Calculated properties

With DFT-r2SCAN, we obtain for orthorhombic ThFe2Be2 in Fmmm, orthorhombic a magnetization M of 0.79 μ_B/atom. Calculations on cubic Mn4N3 in Pm-3m, cubic with DFT-r2SCAN yield a magnetization M of 0.02 μ_B/atom. Calculations on trigonal NiHfS2 in P3m1, trigonal with DFT-PBEsol yield a magnetization M of 0.00 μ_B/atom. With DFT-HSE06, we obtain for monoclinic Al4HfO8 in C2/m, monoclinic a magnetization M of 0.00 μ_B/atom. With DFT-PBE, we obtain for tetragonal TaNb2B2 in P4/mbm, tetragonal a magnetization M of 0.00 μ_B/atom. With DFT-r2SCAN, we obtain for wolframite-type NiMoO4 a magnetization M of 0.00 μ_B/atom. Calculations on HgAl2Se4 in I-42m with HSEsol yield a magnetization M of 0.00 μ_B/atom. With DFT-r2SCAN, we obtain for cubic CaAuPb in F-43m, cubic a magnetization M of 0.00 μ_B/atom. Calculations on hexagonal BaTl2 in P63/mmc, hexagonal with DFT-PBE yield a magnetization M of 0.00 μ_B/atom. With r2SCAN+U, we obtain for monoclinic Cu2MnF6 in P21/c, monoclinic (remark: the magnetic order is undecided) a magnetization M of 0.33 μ_B/atom. With DFT-PBE, we obtain for rhombohedral NdPt2Al in R-3m, rhombohedral (remark: 4f moments left out) a magnetization M of 0.00 μ_B/atom. Calculations on hexagonal MgTa2B4C in P63/mmc, hexagonal with DFT-r2SCAN yield a magnetization M of 0.00 μ_B/atom.